Calculated properties

HfZr2Nb2N5 (I4mm), on the lattice of HfTa2Nb2N5 by DFT (PBEsol) -> nearest-neighbor distance averaged over all atoms 2.185 Å, average distance from the Zr site to its 6 nearest neighbors 2.207 Å
rubidium hexabromotellurate(IV) (Fm$\bar{3}$m), using the Rb$_2$TeCl$_6$ cell parameters by DFT (PBE) -> calculated lowest direct band-gap energy E$_{dir}$ 2.073 eV
Al$_4$P$_3$ (R$\bar{3}$m) by rev-vdW-DF2 -> theoretical density 2.797 g/cm3, nearest-neighbor distance averaged over all atoms 2.489 Å, lattice parameter a 3.600 Å, c-axis length 31.87 Å, average distance from the Al site to its first coordination shell 2.521 Å
O$_4$VW (P$\bar{4}$2$_1$m) by DFT (PBE) -> magnetization M 0.1 Bohr magnetons per atom